Calculations on the V_Au–B complex in gold dialuminide (space group Fm$\bar{3}$m, cubic) (B next to 8 Al) with r²SCAN yield a shortest B-Al interatomic distance of 2.46 Å and an off-centre distance of boron from the closest ideal gold site (vacated) of 0.00 Å. Calculations on interstitial B in PtAl2 (space group Fm-3m) (most stable site, B takes a site of Pt and pushes that atom out, B next to 8 Al, host Pt displaced off the lattice sites) with r²SCAN yield a shortest B-Al interatomic distance of 2.34 Å and an off-centre distance of boron from the closest ideal platinum site (vacated) of 0.22 Å.